According to scalar-relativistic LDA, a pair of neutral In and Ta atoms in vacuum (head-on impact, CM-frame energies, lowest electronic state obtained) (remark: not checked against measurements) has a minimum interatomic separation R_min in a collision at 300 eV of 0.972 Å, a minimum interatomic separation R_min in a collision at 1000 eV of 0.733 Å and a minimum interatomic separation R_min in a collision at 3000 eV of 0.540 Å.